First-principles data

compound & space group & system & functional & mean atomic volume [Å³/atom] \\
\hline
tetragonal HgZn$_{4}$SSe$_{4}$ & I-4m2 & - & PET-OMAD-S+D3(BJ) (machine-learned potential) & 22.1 \\
tetragonal Ni$_{2}$AuGa & P4/mmm & (001) plane strained biaxially by -2.4% & HSE12s & 12.6 \\
rhombohedral Sn$_{6}$Si$_{3}$Ge & R3m & -1% axial strain in the [11-20] direction & MACE-MPA-0 (machine-learned potential) & 29.0 \\
half-Heusler TiPtGe & F-43m & at 6 GPa & MS2 & 16.8 \\